[B3LYP-D4/C-PCM] second intermediate in the aqueous cleavage of the Ge-Ge bond of GeH(GeH3)(OH)-GeH3 (a cluster model of germanium) by NH2O⁻, 3 further explicit waters, etchant at 1 mol/L, associative path; at this point: with the bond broken and a new group on the center: Ge–Ge_LG distance (LG: leaving group) = 4.351 angstrom
[B3LYP-D4/C-PCM] the third transition state in the aqueous cleavage of the Ge-Ge bond of GeH(GeH3)(OH)-GeH3 (a cluster model of germanium) by F⁻ with NH4⁺, 3 further explicit waters, etchant at 1 mol/L, its parts already together, direct path with no adduct; at this point: H transfer: Ge–Ge_LG distance (LG: leaving group) = 4.193 angstrom, imaginary frequency magnitude = 1314 cm⁻¹
[B3LYP-D4/C-PCM] first transition state in the aqueous oxidation of the Ge-Ge bond of GeH(OH)2-GeH3 (a cluster model of germanium) by H2SO5, 3 further explicit waters, etchant at 1 mol/L, its parts already together, multistep oxidation; at this point: Ge-O forms: Ge–Ge_LG distance (LG: leaving group) = 2.439 angstrom, imaginary frequency magnitude = 39 cm⁻¹, Ge···O distance for the bond being formed = 3.165 angstrom, entering group–reaction centre–leaving group angle = 69 °
[B3LYP-D4/C-PCM] second transition state in the aqueous cleavage of the Ge-Ge bond of Ge(OH)2-Ge on an edge of a ten-atom cage cut from germanium and capped with H, as on a (100) face (a cluster model of germanium) by F⁻, 3 further explicit waters, etchant at 1 mol/L, associative path; at this point: Ge-Ge breaks: Ge–Ge_LG distance (LG: leaving group) = 3.628 angstrom, imaginary frequency magnitude = 34 cm⁻¹
[B3LYP-D4/C-PCM] first intermediate in the aqueous cleavage of the Ge-Ge bond of GeH2(GeH3)-GeH3 (a cluster model of germanium) by F⁻, 4 further explicit waters, etchant at 1 mol/L, direct path with no adduct; at this point: with the bond broken and a new group on the center: Ge–Ge_LG distance (LG: leaving group) = 3.578 angstrom, Ge–F bond distance (new bond) = 1.886 angstrom, ∠(new ligand–central atom–leaving group) = 160 °
[B3LYP-D4/C-PCM] second intermediate in the aqueous cleavage of the Ge-Ge bond of GeH2(OH)-GeH3 (a cluster model of germanium) by NH2O⁻, 3 further explicit waters, etchant at 1 mol/L, associative path; at this point: with the bond broken and a new group on the center: Ge–Ge_LG distance (LG: leaving group) = 4.516 angstrom
[B3LYP-D4/C-PCM] the second intermediate in the aqueous cleavage of the Ge-Ge bond of GeH2(GeH3)-GeH3 (a cluster model of germanium) by OH⁻, no further explicit waters, etchant at 1 mol/L, associative path; at this point: with the bond broken and a new group on the center: Ge–Ge_LG distance (LG: leaving group) = 4.228 angstrom, Ge–O bond distance (new bond) = 1.827 angstrom, ∠(new ligand–central atom–leaving group) = 51 °
[B3LYP-D4/C-PCM] second transition state in the aqueous cleavage of the Ge-Ge bond of Ge(OGeH3)2(GeH3)-GeH3 (a cluster model of germanium under its native oxide) by HF2⁻, 3 further explicit waters, etchant at 1 mol/L, direct path with no adduct; at this point: Ge-F forms and H transfer: Ge–Ge_LG distance (LG: leaving group) = 5.404 angstrom, imaginary frequency magnitude = 132 cm⁻¹, Ge···F distance for the bond being formed = 2.467 angstrom, entering group–reaction centre–leaving group angle = 82 °
[B3LYP-D4/C-PCM] the second transition state in the aqueous cleavage of the Ge-Ge bond of Ge(OH)3-GeH3 (a cluster model of germanium) by water (helped by NH3), 3 further explicit waters, etchant at 1 mol/L, associative path; at this point: Ge-Ge breaks: Ge–Ge_LG distance (LG: leaving group) = 3.438 angstrom, imaginary frequency magnitude = 54 cm⁻¹